Computed values

crystal & case & method & shortest bond from adsorbate Ir to surface Ir [Å] \\
\hline
atomic Ir adsorbed on Ir(111) precovered with 2.9 I per nm² & 1.03 nm² cell & rev-vdW-DF2 & 2.51 \\